Computed values

We ran HSE06 hybrid DFT on a $\mathrm{La_{Hf}}$ center in monoclinic hafnium(IV) oxide (P2$_1$/c) (charge +1, spin 1, about C1 symmetry, nucleus: Hf with 7 O at 2.00 to 2.31 Å, 2.11 Å from the atom with the most spin) (remark: a lower, rearranged state exists; the isotropic part lacks core polarization) and found that its hafnium-177 hyperfine interaction tensor eigenvalue closest to zero is -10.7 MHz, its ¹⁷⁷Hf A-tensor eigenvalue of intermediate magnitude is -11.9 MHz and its hafnium-177 hyperfine interaction tensor eigenvalue farthest from zero is -13.0 MHz.